Computed values

We ran r2SCAN+rVV10 on the reaction pyrrole → NC4H4* + H* (by N-H scission) on bare Mo(110) slab (1.12 nm² cell) (remark: not checked against measurements) and found that its reaction energy (from the separated reactants to the adsorbed products, with the surface annealed) is -2.99 eV.
We ran optB88-vdW//rev-vdW-DF2 on the reaction AlH2(Me-amd)* → AlH(Me-amd)* + H* on Al/Rh-terminated RhAl(110) (Me-amd: N,N'-dimethylacetamidinate) (remark: this method puts whole depositions too far uphill) and found that its reaction energy (each species adsorbed separately) is -0.04 eV.
When the Rh(111) surface step *Rh(acac)2 → *Rh(CH3C(O)CHC(CH2)O)(acac) + *H (acac: acetylacetonate) is calculated with RPBE//rev-vdW-DF2 (remark: this method puts whole depositions too far uphill), the reaction energy (each species adsorbed separately) is -0.28 eV.
When the reaction SiI* + H* → HI* + Si* on Si-terminated tetragonal MoSi2(112) precovered with 7.3 Si per nm² (1.24 nm² cell) is calculated with rev-vdW-DF2 (remark: not checked against measurements; the surface itself rearranges; the layer rearranges into a lower form than its reference; an adsorbed state may be short-lived; the search may have missed a lower arrangement of the layer), the reaction energy (each species adsorbed separately) is 1.16 eV.
When the reaction GeH2* → GeH* + H* (decomposition of an adsorbed fragment; the group's H moves to a surface Ge atom that is bonded to its site) bridging neighbouring atoms of two dimers in one row (Ge and Ge) on otherwise clean Si(001)-2×1, with its top layer of Ge (2.36 nm² cell) is calculated with r2SCAN+rVV10 (remark: not checked against measurements; the reference surface relaxed to a lower form), the reaction energy is 0.02 eV and the reaction energy (to the product, at the best site found) is -0.61 eV.
We ran r2SCAN+rVV10//rev-vdW-DF2 on the reaction cyclo[CH2CH2CHCHCH]* → CpH* + H* on Si/Ti-terminated C54-TiSi2(131) (axes a < b < c) (remark: not checked against measurements) and found that its reaction energy (each species adsorbed separately) is 0.23 eV.
We ran rev-vdW-DF2//r2SCAN+rVV10 on the reaction AlMe3 → AlMe2* + Me* (dissociative adsorption) on bare α-Al2O3(0001) (1.37 nm² cell) (remark: not checked against measurements; the path is probably at a poor site) and found that its reaction energy (from the separated reactants to the product) is -2.65 eV.
We ran ωB97M-V//r2SCAN+rVV10 on the reaction Hf(NMe2)4 → HfC8H24N4(H2)* (in which the surface's O-H bond parts, with what it took from the surface in brackets; Hf(NMe2)4 = tetrakis(dimethylamido)hafnium) at a full inhibitor layer of trimethoxy(propyl)silane (bound by Si(nPr)(OMe)3 + H* → SiC5H13O2* + CH4O; 1.6 per nm²) on amorphous Ta2O5 with 4.7 OH per nm² (1.27 nm² cell) (remark: not checked against measurements; one patch of a glass that a learned potential made; the slab has a lower form) and found that its reaction energy (from the separated reactants to the adsorbed products) is -1.24 eV.
We ran RPBE//r2SCAN+rVV10 on the reaction N-H* + N-SiHCl2* → (N)2SiHCl* + HCl (later ligand exchange; following N-H* + SiHCl3 → N-SiHCl2* + HCl; the grafted Si is bonded to one NH of the surface) on β-Si3N4(0001) substrate with reactive-site densities of 6.0 NH2/nm² and 6.0 NH/nm² (1.50 nm² cell) (remark: not checked against measurements) and found that its reaction energy (to the separated products) is 1.64 eV, its reaction energy (to the separated products, at the best site found) is 1.14 eV, its reaction energy (to the adsorbed products, before desorption) is 1.26 eV and its desorption energy of the gaseous product is 0.39 eV.
We ran rev-vdW-DF2//r2SCAN+rVV10 on the reaction Hf(NMe2)4 → C8H23HfN4* + H* (by C-H scission; Hf(NMe2)4 = tetrakis(dimethylamido)hafnium) at a full inhibitor layer of 1,3-dimethylimidazol-2-ylidene (bound by IMe → C5H7N2* + ½ H2; 3.8 per nm²) on bare Ru(0001) slab (1.57 nm² cell) (remark: not checked against measurements; a product has no bond to the surface, and might desorb) and found that its reaction energy (from the separated reactants to the adsorbed products) is 0.72 eV.
When the reaction O-[C3H7Cl2Si]* + HfCp(NMe2)3 → O-Hf(C5H5)(NMe2)2* + [C3H7Cl2Si]NMe2* (HfCp(NMe2)3 = (cyclopentadienyl)tris(dimethylamido)hafnium) at a full inhibitor layer of trichloro(propyl)silane (bound by Si(nPr)Cl3 + H* → SiC3H7Cl2* + HCl; 2.5 per nm²), less one molecule per cell, on amorphous HfO2 surface with an OH density of 6.7 nm⁻² (1.19 nm² cell) is calculated with ωB97M-V//r2SCAN+rVV10 (remark: not checked against measurements; one patch of a glass that a learned potential made; other bonds change too), the reaction energy (from the separated reactants to the adsorbed products) is -1.15 eV.
We ran optB88-vdW//rev-vdW-DF2 on CHC(ads) → C2(ads) + H(ads) on the Co(0001) surface (remark: not checked against measurements) and found that its reaction energy (each species adsorbed separately) is 0.49 eV.
When the reaction [CH2O]* + Hf(NMe2)4 → NMe2* + [CH2O]Hf(NMe2)3* (Hf(NMe2)4 = tetrakis(dimethylamido)hafnium) at a full inhibitor layer of trimethoxy(propyl)silane (bound by Si(nPr)(OMe)3 → SiC5H13O2* + CH2O* + ½ H2; 2.0 per nm²) on bare W(110) slab (1.48 nm² cell) is calculated with rev-vdW-DF2//r2SCAN+rVV10 (remark: not checked against measurements), the reaction energy (from the separated reactants to the adsorbed products) is 1.07 eV.
When the reaction Ti(N(CH3)2)2(NH)Cl* → Ti(N(CH3)2)2(NH)* + Cl* on N/Ti-terminated TiN(100) is calculated with r2SCAN+rVV10//rev-vdW-DF2 (remark: this method puts whole depositions too far uphill), the reaction energy (each species adsorbed separately) is 1.00 eV.
When the reaction O-GaMe2* + O3 → O-GaMe(OOOMe)* (oxidant's insertion; following O-H* + GaMe3 → O-GaMe2* + CH4; the grafted Ga is bonded to one O and one OH of the surface) on hydroxylated β-Ga2O3(010), with 5.8 terminal OH and 5.8 bridging OH per nm² (1.37 nm² cell) is calculated with ωB97M-V//r2SCAN+rVV10 (remark: not checked against measurements), the reaction energy (from the separated reactants to the product) is -3.77 eV.
When Ta(C2H4)I4* dissociation to TaI4* + C2H4* on Al3Ta(110)-Al is calculated with r2SCAN+rVV10//rev-vdW-DF2 (remark: this method puts whole depositions too far uphill), the reaction energy (each species adsorbed separately) is -0.64 eV.
We ran RPBE//rev-vdW-DF2 on the reaction Cu(hfac)(cod)* + H* → Cu(cod)* + Hhfac* on Cu(111) (Hhfac: hexafluoroacetylacetone (enol), cod: 1,5-cyclooctadiene, hfac: hexafluoroacetylacetonate) (remark: this method puts whole depositions too far uphill) and found that its reaction energy (each species adsorbed separately) is -0.38 eV.
When CHOH(ads) → COH(ads) + H(ads) on the Ir(111) surface is calculated with r2SCAN+rVV10//rev-vdW-DF2 (remark: not checked against measurements), the reaction energy (each species adsorbed separately) is -0.77 eV.
We ran r2SCAN+rVV10 on the reaction O-H* + SiCl4 → O-SiCl3* + HCl on amorphous SiO2 surface with an OH density of 4.1 nm⁻² (1.45 nm² cell) (remark: not checked against measurements; one patch of a glass that a learned potential made; the slab has a lower form) and found that its reaction energy (from the separated reactants to the adsorbed products) is -0.69 eV, its reaction energy (from the separated reactants to the separated products) is -0.32 eV and its desorption energy of the gaseous product is 0.37 eV.
When the reaction N-H* + MoCp2H2 → N-MoH(C5H5)2* + H2 (MoCp2H2 = bis(cyclopentadienyl)dihydridomolybdenum) on AlN(0001), with NH2 on three in four of the top Al atoms and NH3 on the rest (1.00 nm² cell) is calculated with HSE06-D3(BJ)//r2SCAN+rVV10 (remark: not checked against measurements; other bonds change too; the polar slab has an unscreened field), the reaction energy (from the separated reactants to the separated products) is 1.90 eV.
We ran rev-vdW-DF2//r2SCAN+rVV10 on the ligand transfer F* + Al(CH3)3 → CH3* + AlF(CH3)2, which hands CH3 to a top Sr atom (originally bonded to 7 F) on SrF2(111) slab (1.29 nm² cell) (remark: not checked against measurements; the ligand ends on another atom) and found that its reaction energy (from the separated reactants to the separated products) is 1.05 eV.
When the reaction O-H* + Ru(EtCp)2 → O-Ru(EtCp)* + EtCpH (Ru(EtCp)2 = bis(ethylcyclopentadienyl)ruthenium) at a full inhibitor layer of 3-hexyne (bound by hexyne + H* → C6H11*; 2.7 per nm²), less one molecule per cell, on amorphous TiO2 surface with an OH density of 4.1 nm⁻² (1.46 nm² cell) is calculated with r2SCAN+rVV10 (remark: not checked against measurements; one patch of a glass that a learned potential made), the reaction energy (from the separated reactants to the adsorbed products) is -0.08 eV.
When the reaction Ta(N(CH3)2)4(NH3)* → Ta(N(CH3)2)4* + NH3* on N-terminated ε-TaN(10-11) is calculated with r2SCAN+rVV10//rev-vdW-DF2 (remark: this method puts whole depositions too far uphill), the reaction energy (each species adsorbed separately) is -1.79 eV.
We ran r2SCAN+rVV10 on the ligand transfer F* + AlCl(CH3)2 → Cl* + AlF(CH3)2, which hands Cl to a top Ga atom (originally bonded to 5 F) on fivefold site of GaF3(01-12) (2.01 nm² cell) (remark: not checked against measurements; the ligand ends on another atom) and found that its reaction energy (from the separated reactants to the separated products) is -0.43 eV.
When the elementary step CH2CHCHC* → CHCHCHC* + H* at the Al/Sc-terminated (111) surface of Al3Sc is calculated with optB88-vdW//rev-vdW-DF2 (remark: not checked against measurements), the reaction energy (each species adsorbed separately) is -0.33 eV.
When Nb(CH3)2Cl2* dissociation to Nb(CH3)Cl2* + CH3* on NbSi2(10-12)-Si is calculated with optB88-vdW//rev-vdW-DF2 (remark: this method puts whole depositions too far uphill; the surface itself rearranges), the reaction energy (each species adsorbed separately) is -1.02 eV.
We ran r2SCAN+rVV10//rev-vdW-DF2 on the reaction cyclo[CH(Si)CHCHCHCH]* → (Cp)* + Si* on Si-terminated MnP-type RhSi(011) (axes b < a < c) (remark: not checked against measurements) and found that its reaction energy (each species adsorbed separately) is -0.02 eV.
When the reaction AsH3(g) → AsH2* + H* (dissociative adsorption) at the two atoms of one dimer (bare Si and bare Si) on clean Si(001)-(2×1) with one top-layer As neighbour that is not bonded to the reaction site, at the nearest like site (2.36 nm² cell) is calculated with HSE06-D3(BJ)//r2SCAN+rVV10 (remark: not checked against measurements), the reaction energy (from the separated reactants to the product) is -2.65 eV.
When the reaction Cl* + H* → HCl(g) (recombinative desorption) at two neighbouring atoms of a step's edge (C-Cl and C-H) on otherwise H-covered 4H-SiC(0001) with bilayer steps (2.62 nm² cell) is calculated with ωB97M-V//r2SCAN+rVV10 (remark: not checked against measurements), the reaction energy (to the separated products) is 3.44 eV.
We ran HSE06-D3(BJ)//r2SCAN+rVV10 on the reaction O-H* + Hf(NMe2)4 → O-Hf(NMe2)3* + HNMe2 (Hf(NMe2)4 = tetrakis(dimethylamido)hafnium) at a full inhibitor layer of aniline (bound by aniline + OH* → C6H6N* + H2O; 3.6 per nm²) on wurtzite CoO(0001) with 5.7 bridging OH per nm² (a model of cobalt's native oxide) (1.40 nm² cell) (remark: not checked against measurements; a product has no bond to the surface, and might desorb; a surface atom is drawn up, over an unknown barrier) and found that its reaction energy (from the separated reactants to the adsorbed products) is -0.28 eV and its reaction energy (from the separated reactants to the separated products) is -0.01 eV.
When the reaction cyclo[CH(Si)CHCHCHCH]* → (Cp)* + Si* on Sc/Si-terminated ScSi(010) (axes c < a < b) is calculated with r2SCAN+rVV10//rev-vdW-DF2 (remark: not checked against measurements; the program warned about an electronic state), the reaction energy (each species adsorbed separately) is -1.51 eV.
We ran optB88-vdW//r2SCAN+rVV10 on the reaction O-H* + butanal → O-(butanal·H)* on Cu native-oxide surrogate, Cu2O(100) with 5.6 bridging OH per square nanometer (1.43 nm² cell) (remark: not checked against measurements) and found that its reaction energy (from the separated reactants to the adsorbed products, with the surface annealed) is -0.92 eV.